First-principles data

(110)-oriented orthorhombic Ge1 Ni1 Pt1 Si1 surface in Pmm2, slab thickness = 7.1 Å
functional: PET-OMat-S (machine-learned potential)
specific surface energy: 0.6 J/m²

(100)-oriented orthorhombic tungsten molybdenum nitride WMoN2 surface in Imm2, slab thickness = 7.1 Å
functional: rev-vdW-DF2
remark: doubtful: it includes the strain energy of another functional's geometry
specific surface energy: 2.3 J/m²